Within DFT-r2SCAN, PdAuPb in Pnma, No. 62 is found to have a mass per unit volume of 14.05 g/cm³, a cohesive energy of 3.56 eV atom⁻¹ and a total density of states (TDOS) at E_F of 0.347 per eV per atom.

Within DFT-PBE, perovskite LiEuH₃ is found to have a mass per unit volume of 5.24 g/cm³, an energy above the convex hull of competing phases of -7 meV atom⁻¹, a cohesive energy of 2.59 eV atom⁻¹ and a total density of states (TDOS) at E_F of 0.09 per eV per atom.

Rb₂AsS₃ in C2/m, No. 12 was studied in r²SCAN+rVV10, where its mass per unit volume equals 2.83 g/cm³, its energy above the convex hull of competing phases equals 48 meV atom⁻¹ and its cohesive energy equals 3.25 eV atom⁻¹.

Within r²SCAN+rVV10, Ca₂AgBi in P2₁/m, No. 11 is found to have a mass per unit volume of 5.74 g/cm³, an energy above the convex hull of competing phases of 67 meV atom⁻¹ and a cohesive energy of 3.24 eV atom⁻¹.

Within r²SCAN+U, rutile-type chromium dioxide is found to have a mass per unit volume of 4.90 g/cm³, an energy above the convex hull of competing phases of -36 meV atom⁻¹ and a total density of states (TDOS) at E_F of 0.14 per eV per atom. In experiments on CrO2 (P42/mnm), the density is 4.8 g/cm³ (powder).

ordered Rb₀.₇₅K₁.₂₅O in P4̄3m, No. 215 was studied in DFT-r2SCAN, where its mass per unit volume equals 3.10 g/cm³, its energy above the convex hull of competing phases equals 11 meV atom⁻¹ and its cohesive energy equals 2.60 eV atom⁻¹.

CsTaB₂O₆ in Amm2, No. 38 was studied in DFT-PBEsol, where its mass per unit volume equals 4.90 g/cm³.

Within r²SCAN+rVV10, PdTa2Se6 in C2/m is found to have a mass per unit volume of 7.79 g/cm³, an energy above the convex hull of competing phases of -14 meV atom⁻¹, a cohesive energy of 4.93 eV atom⁻¹ and a total density of states (TDOS) at E_F of 0.14 per eV per atom.

Within DFT-PBE, Sc2MnGa6 in Fm-3m is found to have a mass per unit volume of 5.97 g/cm³, an energy above the convex hull of competing phases of 47 meV atom⁻¹, a cohesive energy of 3.49 eV atom⁻¹ and a total density of states (TDOS) at E_F of 0.30 per eV per atom.

Y₂U₂S₃ in R3̄m, No. 166 was studied in DFT-HSE06, where its mass per unit volume equals 9.03 g/cm³.

Na₂MnO₂ in Immm, No. 71 was studied in DFT-r2SCAN, where its mass per unit volume equals 3.42 g/cm³ and its cohesive energy equals 3.91 eV atom⁻¹.

anti-CdCl2-type Cs2O in R-3m was studied in r²SCAN+rVV10, where its mass per unit volume equals 4.89 g/cm³, its energy above the convex hull of competing phases equals -151 meV atom⁻¹ and its cohesive energy equals 2.66 eV atom⁻¹. In experiments on it, the density is 4.65 g/cm³ (hexagonal, 298 K) and the cohesive energy is 2.4995 eV per atom (hexagonal, 0 K).

Within DFT-r2SCAN, TaCrSi in Pnma, No. 62 is found to have a mass per unit volume of 10.03 g/cm³, an energy above the convex hull of competing phases of -14 meV atom⁻¹, a cohesive energy of 5.82 eV atom⁻¹ and a total density of states (TDOS) at E_F of 0.22 per eV per atom.

Within DFT-r2SCAN, YRh3Si2 in P6/mmm is found to have a mass per unit volume of 7.92 g/cm³, an energy above the convex hull of competing phases of 48 meV atom⁻¹, a cohesive energy of 6.05 eV atom⁻¹ and a total density of states (TDOS) at E_F of 0.25 per eV per atom.

Y₃Mg₂TiS₈ in R3̄m, No. 166 was studied in DFT-r2SCAN, where its mass per unit volume equals 3.13 g/cm³, its energy above the convex hull of competing phases equals 47 meV atom⁻¹ and its cohesive energy equals 5.17 eV atom⁻¹.

Within DFT-PBE, YCu₃O₄ in Pm3̄n, No. 223 is found to have a mass per unit volume of 6.33 g/cm³, an energy above the convex hull of competing phases of 64 meV atom⁻¹, a cohesive energy of 4.82 eV atom⁻¹ and a total density of states (TDOS) at E_F of 0.46 per eV per atom.